Simulation summary

| compound | symmetry | functional | result |
|---|---|---|---|
| I₄NaU | C2/m | r2SCAN+rVV10 | single-layer electron affinity 3.95 eV; layer height h from lowest to highest nucleus 3.68 Å |
| Cl₃FNp | C2/m | r2SCAN+rVV10 | single-layer electron affinity 6.03 eV; net magnetic moment of the monolayer 3 μB per formula unit; layer height h from lowest to highest nucleus 3.28 Å |